DFT results

formula	space group	case	theory	remark	result
amorphous HfO2 with 6.7 OH/nm²	-	reaction HfCl4 → HfCl3* + Cl* at a full inhibitor layer of methanesulfonic acid (bound by MeSO3H + OH* → CH3SO3* + H2O; 4.2 per nm²), less one molecule per cell,, 1.19 nm² surface unit cell	r²SCAN+rVV10	not checked against measurements; one patch of a glass that a learned potential made; the reference layer relaxed to a lower form	TS energy relative to separated reactants -0.42 eV; activation energy Ea referenced to the adsorbed state 0.83 eV; transition-state energy difference between the inhibited and uninhibited surfaces (inhibited − uninhibited, each at its best site) 1.85 eV
InGaZnO4 in a low-density amorphous state at 4.75 g/cm³	-	O atom (bonded to 2 Ga and 1 Zn; 2.79 Å from the defect) at an O vacancy holding one H (charge +1; as H on metal; the missing O was bonded to 2 In and 1 Ga; nearest metals Ga at 1.7 Å, In at 2.0 Å, In at 2.4 Å, Ga at 3.3 Å and Zn at 3.8 Å)	r²SCAN	such values missed their lab check; a learned potential made the glass	¹⁷O NMR quadrupolar coupling parameter C_Q 5.44 MHz; asymmetry parameter η of the electric field gradient tensor 0.59
Ru	P63/mmc, No. 194	free-standing 0.7 nm thick (10-10) film, 6-layer slab, Ru-terminated on both sides with an as-cut outer interlayer spacing of 0.78 Å, ordered N adlayer on the top surface at 8.7 atoms/nm²	r²SCAN	not checked against measurements; magnetic here, unlike the bulk, perhaps spuriously	surface binding energy per adsorbed N atom with respect to ½ N2 (negative if favourable, not ZPE-corrected) -0.42 eV
Al	Fm-3m	Ru-H pair (Ru on Al's site and interstitial H), 108-site supercell, 1.72 Å apart, sharing no host neighbours, H beside 3 Al	PBEsol on rescaled r²SCAN geometries	not checked against measurements; takes r2SCAN's k-mesh correction, which is too large for this functional	pair binding energy (positive when binding is favorable) -0.020 eV
Co(100) slab	Fm-3m, No. 225	bulk cleaved between atomic layers separated by 1.73 Å, 15.6 Å slab, 1×1 in-plane cell, outermost Co after relaxation	GGA-PBEsol	-	vertical shift from the bulk lattice site (positive towards the vacuum) -0.05 angstrom; magnitude of the lateral shift from the unrelaxed bulk position 0.00 angstrom; Bader charge 0.00 e; minimum Co-Co distance 2.405 angstrom; magnetic moment on the atom 1.84 Bohr magnetons
pristine RuAl(110)	-	surface Al atom (bonded to 6 Ru and 4 Al, and to 2 Co of the adsorbate; 0.1 Å below the adsorbate-free surface's top heavy atom) beside reacted dicobalt hexacarbonyl tert-butylacetylene (split into C10H9Co2O4 (on Al and Ru), 2 × CO (on Ru) and H (on Ru)), surface coverage 1.00 nm⁻²	r²SCAN ΔSCF on r²SCAN+rVV10 geometries	its lab check passed, but had no case like this; its calibration, in a metal, may not carry over; other products may be lower	Al 2p3/2 binding energy (referenced to the Fermi level, calibrated to one measured line) 72.01 eV
AlN(0001), with NH2 on three in four of the top Al atoms and NH3 on the rest	-	reaction Mo(cht)(CO)3 → Mo(cht)(CO)2* + CO (Mo(cht)(CO)3 = tricarbonyl(cycloheptatriene)molybdenum), 1.00 nm² cell	optB88-vdW//r²SCAN+rVV10	r2SCAN+rVV10 missed its lab check on barriers; the polar slab has an unscreened field	activation energy Ea referenced to the adsorbed state 1.70 eV; TS energy relative to separated reactants 0.87 eV
model SiOCH: methylated a-SiO2, 2.8 Si-CH3 nm⁻², 1.4 OH nm⁻²	-	reaction PH3 → PH2* + H* (with the H going to the surface's O, opening one of the surface's Si-O bonds), 1.45 nm² supercell, gas pressure 10 Pa	transition-state theory on r²SCAN+rVV10	this method missed its lab check on sticking probabilities; a lower path may exist; one patch of a glass that a learned potential made; the product can fall back, so it assumes a further step that takes 1 s; the slab may have a lower form; with estimated vibrations	log10 of the site-normalized net reaction rate in s⁻¹ at 150 °C, with competing channels neglected -29.6; log10 of the site-normalized net reaction rate in s⁻¹ at 250 °C, with competing channels neglected -26.4; log10 of the site-normalized net reaction rate in s⁻¹ at 350 °C, with competing channels neglected -24.3; log10 of the site-normalized net reaction rate in s⁻¹ at 450 °C, with competing channels neglected -22.7
W lattice-matched in-plane to an Mo(110) substrate	-	film thickness of 2 monolayers	r²SCAN+rVV10	-	E_vac − EF 4.97 eV; shortest distance between the first layer and substrate Mo atoms 2.74 angstrom; net Bader charge per atom of the first layer 0.01 e; abs(ms) per atom in the topmost layer, Hirshfeld partitioning 0.00 Bohr magnetons; d-band center of the top layer relative to the Fermi level 0.01 eV
solid Zn(C10H23B2N2)2 (C10H23B2N2 has SMILES CB1[C-](C)B(C)N(C(C)C)N1C(C)C)	-	crystalline molecular solid, P-1, 3 formula units per primitive unit cell, crystallographic disorder removed in the model	rev-vdW-DF2	-	ρ_calc 1.168 g/cm3
Si	Fd-3m, No. 227	interstitial S at the Lomer edge dislocation, Burgers vector 1/2⟨110⟩, line along ⟨110⟩, glide plane (001), core structure: 5/7 ring, one defect per 15.4 Å of line	r²SCAN	this method missed its lab check; the crystal between the cell's cores is strongly sheared	segregation energy to the dislocation with EF at VBM + 0.21 eV, sign chosen so that positive means attraction 2.86 eV; segregation energy to the dislocation with EF at VBM + 0.54 eV, sign chosen so that positive means attraction 2.86 eV
Li2PdIn	F-43m, No. 216	-	r²SCAN	not checked against measurements	Li s-state weight in the summed PDOS at EF 6 %; Li p-orbital share of the PDOS at EF 4 %; Pd s-state weight in the summed PDOS at EF 4 %; Pd p-orbital share of the PDOS at EF 3 %; Pd-d fraction of the projected DOS at the Fermi energy 19 %; In s-state weight in the summed PDOS at EF 5 %
monoclinic ZrO2	-	interstitial zirconium, charge 0, atom: O with 4 Zr at 2.14 to 2.22 Å, 2.2 Å from the defect	r²SCAN ΔSCF	such values missed their lab check	O 1s BE shift referenced to the same crystallographic site in the pristine host 0.12 eV; O 1s binding energy minus its site-averaged value in the defect-free lattice -0.10 eV; initial-state O 1s binding-energy shift with respect to the corresponding site in the pristine crystal 0.34 eV; core-hole screening component of the oxygen 1s XPS chemical shift vs. the same crystallographic site in the defect-free crystal -0.22 eV
CCCHCCC/Mo(321) adsorption system	-	-	rev-vdW-DF2	this method missed its lab check	reaction energy of formation from gaseous CH4 and gaseous H2 5.87 eV
bare TiN(100)	-	MoCl5 adsorbed on a full inhibitor layer of thiophene (bound by thiophene → C4H3S* + ½ H2; 3.9 per nm²), less one molecule per cell,, 1.78 nm² cell, gas at 10 Pa	transition-state theory on rev-vdW-DF2//r²SCAN+rVV10	not checked against measurements; its electronic state is in doubt; with estimated vibrations	log₁₀ of the equilibrium fractional surface coverage of the undissociated molecule at 400 °C, reactions excluded 0.0
Ge(001)-(2×1):H	-	reaction H* + H* → H2(g) (recombinative desorption; both atoms leave one Ge atom) with both atoms from the first of two neighbouring top atoms that aren't dimerised (GeH-H and GeH-H), surface cell area 2.56 nm²	transition-state theory on HSE06-D3(BJ)//r²SCAN+rVV10	r2SCAN+rVV10 missed its lab check on barriers	lg(k/s⁻¹) at 300 °C -1.0; lg(k/s⁻¹) at 400 °C 1.2; lg(k/s⁻¹) at 500 °C 2.8